* gas-phase dissociative electron attachment e⁻ + TiMeF2 → TiMeF + F⁻: r²SCAN-D4//ωB97X-D3(BJ) (remark: not checked against measurements) thermochemical threshold at 0 K 3.24 eV
* NH₂⁻ formation from As(NH₂)₂ by gas-phase DEA with loss of neutral As(NH₂): B2GP-PLYP-D3(BJ)//ωB97X-D3(BJ) (remark: not checked against measurements; a ground state's spin is unsure) thermochemical threshold at 0 K 2.14 eV
* gas-phase ion-pair formation e⁻ + Ru(C4H6) → Ru⁻ + 1,3-C4H6⁺ + e⁻, ligand: butadiene: B2GP-PLYP-D3(BJ)//ωB97X-D3(BJ) (remark: not checked against measurements; an atom's spin-orbit lowering may be too small) thermochemical threshold at 0 K 10.49 eV
* dissociative electron attachment to gas-phase GeCl₃(NC₄H₈) yielding GeCl₂(NC₄H₈)⁻ + Cl, ligand: pyrrolidino: PBE0-D3(BJ)//ωB97X-D3(BJ) (remark: not checked against measurements) thermochemical threshold at 0 K 0.81 eV
* the gas-phase dissociative electron attachment e⁻ + InMe2F → InMeF + CH3⁻: ωB97M-V//ωB97X-D3(BJ) (remark: not checked against measurements) thermochemical threshold at 0 K 2.65 eV
* OH⁻ formation from SnH₃(OH) by gas-phase DEA with loss of neutral SnH₃: ωB97M-V//ωB97X-D3(BJ) (remark: not checked against measurements) thermochemical threshold at 0 K 2.12 eV
* gas-phase dissociative electron attachment e⁻ + BBr3(NCMe) → BBr3⁻ + MeCN, NCMe: acetonitrile: B2GP-PLYP-D3(BJ)//ωB97X-D3(BJ) (remark: not checked against measurements) thermochemical threshold at 0 K -0.37 eV
* the gas-phase dissociative ionization e⁻ + Ru(allyl)I → Ru(allyl)⁺ + I + 2 e⁻: ωB97M-V//ωB97X-D3(BJ) (remark: not checked against measurements) thermochemical threshold at 0 K 9.37 eV
* the gas-phase dissociative electron attachment e⁻ + In(OH)3 → In(OH)2 + OH⁻: B2GP-PLYP-D3(BJ)//ωB97X-D3(BJ) (remark: not checked against measurements) thermochemical threshold at 0 K 1.75 eV
* gas-phase ion-pair formation e⁻ + AlCl(OtBu) → AlCl⁻ + OtBu⁺ (rearranged) + e⁻: r²SCAN-D4//ωB97X-D3(BJ) (remark: not checked against measurements) thermochemical threshold at 0 K 8.65 eV
* gas-phase NH₃⁺ formation via e⁻ + Mo(CO)(NH₃) → Mo(CO) + NH₃⁺ + 2e⁻: B2GP-PLYP-D3(BJ)//ωB97X-D3(BJ) (remark: not checked against measurements) thermochemical threshold at 0 K 11.21 eV
* gas-phase dissociative electron attachment e⁻ + BBr3(OMe2) → BBr2(OMe2) + Br⁻: r²SCAN-D4//ωB97X-D3(BJ) (remark: not checked against measurements) thermochemical threshold at 0 K 0.57 eV
* dissociative electron attachment to gas-phase MoH₂F₃ yielding MoHF₃⁻ + H: CCSD(T)//ωB97X-D3(BJ) (remark: not checked against measurements) thermochemical threshold at 0 K 0.26 eV
* gas-phase ion-pair formation e⁻ + ScH(vinyl)2 → Sc(vinyl)2⁺ + H⁻ + e⁻: r²SCAN-D4//ωB97X-D3(BJ) (remark: not checked against measurements) thermochemical threshold at 0 K 7.88 eV
* the gas-phase dissociative ionization e⁻ + SiH(NH2) → SiH⁺ + NH2 + 2 e⁻: PBE0-D3(BJ)//ωB97X-D3(BJ) (remark: not checked against measurements) thermochemical threshold at 0 K 12.48 eV
* gas-phase dissociative electron attachment e⁻ + Sn(NMe2)2 → Sn(NMe2) + NMe2⁻: PBE0-D3(BJ)//ωB97X-D3(BJ) (remark: not checked against measurements) thermochemical threshold at 0 K 2.01 eV
* gas-phase ion-pair formation e⁻ + InH(OMe)2 → InH(OMe)⁻ + OCH3⁺ (rearranged) + e⁻: CCSD(T)//ωB97X-D3(BJ) (remark: not checked against measurements) thermochemical threshold at 0 K 8.50 eV
* gas-phase dissociative ionization e⁻ + Mo(NtBu)2(OH) → Mo(NtBu)2⁺ + OH + 2 e⁻: B2GP-PLYP-D3(BJ)//ωB97X-D3(BJ) (remark: not checked against measurements; spin-contaminated) thermochemical threshold at 0 K 11.32 eV
* gas-phase ion-pair dissociation e⁻ + SnF₄ → SnF₃⁺ + F⁻ + e⁻: B2GP-PLYP-D3(BJ)//ωB97X-D3(BJ) (remark: not checked against measurements) thermochemical threshold at 0 K 11.31 eV
* the gas-phase dissociative ionization e⁻ + InF3(thf) → InF3 + THF⁺ + 2 e⁻, thf: tetrahydrofuran: B2GP-PLYP-D3(BJ)//ωB97X-D3(BJ) (remark: not checked against measurements) thermochemical threshold at 0 K 10.73 eV
* dissociative electron attachment to gas-phase SbOCl₂ yielding SbCl₂⁻ + O: r²SCAN-D4//ωB97X-D3(BJ) (remark: not checked against measurements; a ground state's spin is unsure) thermochemical threshold at 0 K 1.40 eV
* gas-phase dissociative ionization e⁻ + Ge(OH)(OiPr) → Ge(OH)⁺ + OiPr + 2 e⁻: B2GP-PLYP-D3(BJ)//ωB97X-D3(BJ) (remark: not checked against measurements) thermochemical threshold at 0 K 10.96 eV
* gas-phase ion-pair formation e⁻ + HfCp(OMe)2 → HfCp(OMe)⁺ + OCH3⁻ + e⁻: r²SCAN-D4//ωB97X-D3(BJ) (remark: not checked against measurements) thermochemical threshold at 0 K 9.42 eV
* reaction CoI(CO)₂(g) + e⁻ → Co(CO)₂(g) + I⁻(g): B2GP-PLYP-D3(BJ)//ωB97X-D3(BJ) (remark: not checked against measurements; the double hybrid and the other functionals disagree; spin-contaminated) thermochemical threshold at 0 K -1.02 eV